DFT results

the reaction CH3CH2OH* → CH2CH2OH* + H* on Ru(0001) precovered with 1.3 hfac per nm², 1.59 nm² cell, hfac: hexafluoroacetylacetonate
functional: r²SCAN+rVV10//rev-vdW-DF2
remark: the same calculation in rev-vdW-DF2 missed its lab check on clean surfaces' barriers
forward activation barrier from the adsorbed reactant: 0.76 eV
reverse barrier referenced to the products adsorbed separately: 1.01 eV